DFT results

formula	space group	system	functional	remark	surface energy [J/m2]
ZnV4C2S	P-6m2, #187	(11-20) surface plane, 4.5 Å film	HSE06	doubtful: it includes the strain energy of another functional's geometry	2.22
Sr2ZnPBi	P21/m, #11	(010) surface plane, 4.5 Å film	r²SCAN+SOC	doubtful: it includes the strain energy of another functional's geometry	0.69
Li3LaAs2	P-3m1	(10-10) surface, 7.5 Å film	PET-OMat-S (machine-learned potential)	-	0.98
zirconium germanide (Zr2Ge)	I4/mmm, #139	(100) surface plane, 3.9 Å film	r2SCAN	-	1.82
AuCu2Zn	I-4m2	(100) surface, 5.6 Å film	r²SCAN+rVV10	-	1.67
Y-Zn-Sn compound Y2ZnSn	P21/m, #11	(100) surface plane, 11.2 Å film	r²SCAN+rVV10	-	1.39
PbKF2Br	Cmcm, #63	(100) surface plane, 8.9 Å film	r2SCAN	-	0.35
TiNb5Mo6	Immm	(001) surface, 20.3 Å film	HISS	doubtful: it includes the strain energy of another functional's geometry	2.94
tungsten boride (W2B3)	Imm2, #44	(100) surface plane, 7.6 Å film	r²SCAN+SOC	doubtful: it includes the strain energy of another functional's geometry	3.51
calcium nickel oxide (CaNiO3)	R-3c, #167	(11-20) surface plane, 8.0 Å film	BEEF-vdW	doubtful: it includes the strain energy of another functional's geometry	0.89
Cu2Al3	P-3m1	(11-20) surface, 8.2 Å film	LDA	doubtful: it includes the strain energy of another functional's geometry	1.21
Mg-Ta-Ir-Zn compound MgTaIrZn	F-43m, #216	(110) surface plane, 4.4 Å film	PBEsol	-	1.72
TaSi2C3	P3m1	(11-20) surface, 4.2 Å film	PET-OMat-S (machine-learned potential)	-	1.21
MgCu2SiSe4	I-42m	(100) surface, 8.5 Å film	PBEsol	doubtful: the cells may differ in a second way, such as a distortion that only some of them made, so their differences needn't come from the stated change	0.83
Co2PtNi3	R-3m	(0001) surface, 12.4 Å film	r2SCAN	-	1.65
lutetium manganese germanide (LuMn2Ge2)	I4/mmm, #139	(100) surface plane, 7.7 Å film	PET-OMat-S (machine-learned potential)	-	1.60